[G0W0 from r2SCAN] hexagonal InGaO₃, start: r²SCAN: minimum direct gap from r²SCAN-based G₀W₀ = 3.94 eV, r2SCAN-based G0W0 direct–fundamental gap difference = 0.29 eV [observed: InGaO3 (β-Ga2O3 type, C2/m): band gap = 3.3 eV (approximate)]